Computed values

monoclinic HfO2 (P21/c), In on Hf's site next to Si on Hf's site, charge -1, C1 symmetry
functional: HSE06 at r2SCAN's lattice
mean distance from Si to 2 O neighbours (for the defect's Si): 1.646 Å